{"formula": "non-crystalline In-Zn oxide of metal composition In:Zn = 1:2", "case": "Zn atom (bonded to 4 O at 1.91 to 2.03 Å), non-defective cell, melt-quench realization 5", "xc": "HSE06 on r2SCAN geometries", "remark": "such values missed their lab check; a learned potential made the glass", "⁶⁷Zn quadrupole coupling C_Q (eQV_zz/h) [MHz]": -19.4}